Computed values

| Crystal | System | Method | Remark | Result |
|---|---|---|---|---|
| gas-phase ion-pair formation e⁻ + TaEtCl → TaCl⁻ + C2H5⁺ + e⁻ | - | r2SCAN-D4//ωB97X-D3(BJ) | not checked against measurements; a ground state's spin is unsure | Eth (thermochemical, 0 K) 10.36 eV |
| surface reaction Al(CH3)3I* + Cu* → Al(CH3)2I* + Cu(CH3)* on the Al-terminated (001) surface of θ-CuAl2 | - | harmonic transition-state theory on rev-vdW-DF2 | this method missed its lab check on barriers; the surface itself rearranges; only an estimate, as no saddle converged | base-10 logarithm of the per-site forward rate constant in s⁻¹ at 200 °C and unit coverages 3.5; base-10 logarithm of the per-site forward rate constant in s⁻¹ at 300 °C and unit coverages 5.2; base-10 logarithm of the per-site forward rate constant in s⁻¹ at 400 °C and unit coverages 6.4 |
| solid Al(C9H19N)(C3HF6O)3 (C9H19N has SMILES CC1(C)CCCC(C)(C)N1, C3HF6O has SMILES [O-]C(C(F)(F)F)C(F)(F)F) | molecular crystal, space group P21/c, Z = 4 in the primitive cell, hypothetical structure based on the In analogue | r2SCAN-D4//rev-vdW-DF2 | the same calculation in rev-vdW-DF2 missed its lab check on differences between like compounds | static energy of sublimation ΔE_sub, phonons and molecular vibrations excluded 123.4 kJ/mol; estimated sublimation enthalpy ΔH_sub at 298 K (static ΔE_sub − 2RT) 118.4 kJ/mol; D4 dispersion contribution to the static sublimation energy 72.9 kJ/mol |
| unsupported (111) nanosheet comprising 5 cationic layers of orthorhombic Pca21-Hf0.5Zr0.5O2 | polar axis c, Hf and Zr in alternate planes, at +1.5% biaxial strain, with 1 × (OH⁻ added on the positive face and H⁺ added on the negative face) per 47 Å² cell | one-shot HSE06 on r2SCAN+rVV10 orbitals and geometries | this method missed its lab check; sensitive to the arrangement of H; the k-mesh can miss a band edge | ionization energy from the bulk VBM at the positive polar surface 7.73 eV; ionization energy from the bulk VBM at the negative polar surface 7.04 eV |
| methylated a-SiO2 (SiOCH model) with 2.8 Si-CH3 and 1.4 OH per nm² | reaction O-H* + HfCpCl3 → O-Hf(C5H5)Cl2* + HCl (HfCpCl3 = trichloro(cyclopentadienyl)hafnium), supercell area 1.45 nm², p_gas = 10 Pa | transition-state theory on ωB97M-V//r2SCAN+rVV10 | r2SCAN+rVV10 missed its lab check on sticking probabilities; one patch of a glass that a learned potential made; the slab may have a lower form | base-10 logarithm of the per-site net rate in s⁻¹ at 150 °C, assuming no competing reactions 1.9; base-10 logarithm of the per-site net rate in s⁻¹ at 250 °C, assuming no competing reactions 1.1; base-10 logarithm of the per-site net rate in s⁻¹ at 350 °C, assuming no competing reactions 0.7; base-10 logarithm of the per-site net rate in s⁻¹ at 450 °C, assuming no competing reactions 0.3 |
| amorphous gallium zinc oxide with an atomic Ga:Zn ratio of 5:1 | Ga atom (neighbours O at 1.81, 1.86, 1.90, 1.91 and 2.10 Å; nearest metal Ga at 2.90 Å), quenched structure 2, no defects | r²SCAN | not checked against measurements; a learned potential made the glass | ΔEB(Ga 1s, initial state) with respect to the pristine-film Ga average -0.03 eV |
| (001)Si/Si3N4 structure | N atom (bonded to 2 Si at 1.64 to 1.68 Å with an angle of 130°; 0.2 Å into the amorphous Si3N4 from the interface) in a stack | PBEsol ΔSCF on HSE06 geometries | atoms' shifts narrowly missed their lab check; one small model of the interface | N 1s core-electron binding energy shift (ΔCEBE), with the a-Si3N4 interior average set to zero -2.07 eV; N 1s binding energy shift without final-state screening, measured from the average line inside the amorphous Si3N4 -1.28 eV; ΔBE(N 1s) from final-state screening (vs. a-Si3N4 interior average) -0.79 eV |
| (101)-oriented TiO2/HfO2 superlattice in the rutile structure | 2/1 cation-layer period, stress-free, P21/c symmetry, axes of the parent rutile cell | LDA | the same calculation in r2SCAN+rVV10 missed its lab check; the rutile cell can't hold a distortion that may lower it; undoped rutile TiO2 comes out much too soft | a-axis soft-mode frequency 63 cm-1; frequency of the soft mode polarized along b 61 cm-1; frequency of the soft mode polarized along c 63 cm-1; relative contribution of the soft mode to the lattice dielectric constant along a 0.33; fractional soft-mode contribution to ε_ion along b 0.42; fraction of the c-axis ionic permittivity due to the soft mode 0.53 |
| amorphous In-Ga-Zn-O (In:Ga:Zn = 2:1:2) | Zn atom (bonded to 4 O; 2.46 Å from the defect) at interstitial H (charge +1; as a hydroxyl; nearest metals Zn at 2.5 Å, Zn at 2.5 Å, Zn at 2.5 Å, In at 2.6 Å and In at 2.7 Å) | LAK on r2SCAN geometries | such values missed their lab check; a learned potential made the glass; the structure isn't a minimum in HSE06; the sign means little, as η is near 1 | ⁶⁷Zn quadrupolar coupling constant C_Q 17.5 MHz |
| lone Bi atom on a substrate-free pristine GaS single layer | - | HSE06+rVV10 on r2SCAN+rVV10 geometries | not checked against measurements; assumes that the spin changes freely | Eb for penetration through the sheet, from the landing site 3.19 eV |
| amorphous InGaZnO4 | Zn atom (with a share of the trapped electrons; neighbours O at 1.94, 1.96 and 2.09 Å; nearest metal In at 2.66 Å; 1.96 Å from the defect) at an O vacancy (charge 0; the missing O was bonded to 1 In, 2 Ga and 1 Zn; nearest metals In at 1.6 Å, Zn at 2.0 Å, Ga at 2.3 Å, Ga at 2.5 Å and Ga at 2.8 Å) | r²SCAN | such values missed their lab check; a learned potential made the glass | ⁶⁷Zn quadrupolar coupling constant C_Q 13.3 MHz; electric-field-gradient (EFG) asymmetry η 0.71 |
| originally adsorbate-free Si(100) with buckled dimer rows in p(2×2) order, with 0.8 HBr nm⁻² added by adsorption | surface unit cell of 1.18 nm² | r2SCAN+rVV10 | from a provisional projection | ⟨ICOHP⟩ of Br–Si bonds, added Br bound to 1 Si -6.18 eV; mean bromine–silicon bond order (ICOBI) for added bromine bound to 1 Si 0.90 |
| gas-phase silylation reaction Si(OCH3)4 + SiH4 → CH3OSi(OCH3)(SiH3)OCH3 + CH3OH | - | PBE0-D3(BJ)//ωB97X-D3(BJ) | not checked against measurements | H(TS) − H(separated reactants) at 298 K on the singlet (S = 0) surface 233.8 kJ/mol |
| Re(0001) with 1.0 O per nm² on its terrace | etch step *ReO + *O → ReO2(g) (the Re is an adatom, and takes O from the terrace), 1.05 nm² cell | r2SCAN+rVV10 | not checked against measurements; the open-shell product is less sure | overall energy barrier, desorption included (largest energy rise from any state to any later state) 5.83 eV |
| gaseous ZrCl4(NCMe) | name: (acetonitrile)tetrachlorozirconium | binary-encounter-Bethe (BEB) theory on Hartree-Fock orbitals with an ωB97M-V threshold | not checked against measurements; Hartree-Fock's electronic state may differ from DFT's | electron-impact TICS at 100 eV 21.2 Å²; electron-impact TICS at 200 eV 16.7 Å²; electron-impact TICS at 500 eV 9.70 Å²; electron-impact TICS at 1000 eV 5.86 Å² |
| gas-phase ion-pair formation e⁻ + ZrEtCl → ZrEt⁺ (rearranged) + Cl⁻ + e⁻ | - | PBE0-D3(BJ)//ωB97X-D3(BJ) | not checked against measurements; a ground state's spin is unsure | Eth (thermochemical, 0 K) 7.57 eV |